Calculated properties

YCu (Pm3̄m) | LDA | volume 19.3 Å³/atom
ThAl2 (P6/mmm) | r²SCAN | lattice constant a 4.403 Å | lattice constant c 4.190 Å; vs lab value: a = 4.393, c = 4.164 Å (AlB2 type, X-ray powder diffraction)